1. F6 La1 Rh1 (space group R-3, No. 148): r2SCAN mean Bader atomic volume of lanthanum 19.4 Å3, mean Bader atomic volume of rhodium 11.9 Å3, mean Bader atomic volume of fluorine 15.4 Å3
2. At2 Br3 Cs6 (space group C2/m, No. 12): r2SCAN+rVV10 mean Bader atomic volume of cesium 47.1 Å3, mean Bader atomic volume of astatine 70.8 Å3, mean Bader atomic volume of bromine 50.5 Å3
3. Al1 Ba4 Sb4 (space group P42/nmc, No. 137): r2SCAN+rVV10 mean Bader atomic volume of barium 31.1 Å3, mean Bader atomic volume of aluminum 10.5 Å3, mean Bader atomic volume of antimony 55.4 Å3
4. SrAm3V4O16 (space group P-4m2): r2SCAN mean Bader atomic volume of strontium 15.0 Å3, mean Bader atomic volume of americium 16.3 Å3, mean Bader atomic volume of vanadium 7.5 Å3, mean Bader atomic volume of oxygen 15.4 Å3
5. C8H7BaNO5 (space group P-1, No. 2): r2SCAN+rVV10 mean Bader atomic volume of barium 24.6 Å3, mean Bader atomic volume of carbon 9.0 Å3, mean Bader atomic volume of oxygen 16.6 Å3, mean Bader atomic volume of nitrogen 14.5 Å3, mean Bader atomic volume of hydrogen 3.8 Å3
6. Ag1 Al2 Sc3 (space group P4/mmm, No. 123): r2SCAN mean Bader atomic volume of scandium 12.5 Å3, mean Bader atomic volume of silver 26.2 Å3, mean Bader atomic volume of aluminum 26.8 Å3
7. B6 Ir8 Y3 (space group Fmmm, No. 69): r2SCAN mean Bader atomic volume of yttrium 14.0 Å3, mean Bader atomic volume of iridium 18.0 Å3, mean Bader atomic volume of boron 7.4 Å3
8. Rh2 Ru1 V1 (space group P4/mmm, No. 123): r2SCAN mean Bader atomic volume of vanadium 9.1 Å3, mean Bader atomic volume of ruthenium 14.8 Å3, mean Bader atomic volume of rhodium 14.9 Å3
9. C2 La4 Se1 (space group R-3m, No. 166): r2SCAN+rVV10 mean Bader atomic volume of lanthanum 28.5 Å3, mean Bader atomic volume of carbon 20.6 Å3, mean Bader atomic volume of selenium 30.2 Å3
10. Mg4 Na1 O12 V3 (space group I-42d, No. 122): r2SCAN mean Bader atomic volume of sodium 7.8 Å3, mean Bader atomic volume of magnesium 4.7 Å3, mean Bader atomic volume of vanadium 7.3 Å3, mean Bader atomic volume of oxygen 14.8 Å3
11. RbCrMoF6 (space group C2/c): r2SCAN+U mean Bader atomic volume of rubidium 27.1 Å3, mean Bader atomic volume of chromium 11.0 Å3, mean Bader atomic volume of molybdenum 13.3 Å3, mean Bader atomic volume of fluorine 16.4 Å3
12. Cu4 Hf3 Si4 (space group Immm, No. 71): r2SCAN mean Bader atomic volume of hafnium 14.0 Å3, mean Bader atomic volume of copper 14.1 Å3, mean Bader atomic volume of silicon 16.1 Å3